formula, system, functional, remark, isotropic hyperfine parameter a for ²⁷Al [MHz], ²⁷Al dipolar hyperfine coupling b (A_∥ = a_iso + 2b) [MHz]
w-AlN, "complex of a Zn atom occupying an Al lattice site and a Ga atom occupying an Al lattice site (Zn_Al–Ga_Al), charge 0, spin 1/2, about Cs symmetry, nucleus: Al with 4 N at 1.89 to 1.90 Å, 2.89 Å from the atom with the most spin", PBEsol on HSE06 geometries, the isotropic part lacks core polarization, 4.14, 0.35